First-principles data

Task: estimate the PBEsol result for In₄Ag₃Au (space group P3m1, no. 156) (+2.4% uniaxial strain along [0001]).
Answer: mean strain normal to the load axis -1.119 %

Task: estimate the PBEsol result for delta′-niobium(III) nitride (+3% uniaxial strain along [0001]).
Answer: mean strain normal to the load axis -0.599 %

Task: estimate the rev-vdW-DF2 result for MgGe2SnTe5 (space group P3m1) (-1.5% uniaxial strain along [0001]).
Answer: mean strain normal to the load axis 0.550 %

Task: estimate the PBE result for AlGaIn₂O₆ (space group R3, no. 146) (+1.5% uniaxial strain along [0001]).
Answer: mean strain normal to the load axis -0.336 %

Q: What does PBEsol give for HgGeSb2 (space group R3m) (-0.8% uniaxial strain along [0001])?
A: The mean strain normal to the load axis is 0.253 %.

Q: What does LDA give for CrWTaC (space group P3̄m1, no. 164) (+1.2% uniaxial strain along [0001])?
A: The mean strain normal to the load axis is -0.282 %.

Q: What does PBE+D3(BJ) give for MoW₃S₆Se₂ (space group P3m1, no. 156) (+3% uniaxial strain along [11-20])?
A: The mean strain normal to the load axis is -0.525 %.

Task: estimate the PBE result for high quartz (silicon(IV) oxide) (-2.25% uniaxial strain along [0001]).
Answer: mean strain normal to the load axis 0.922 %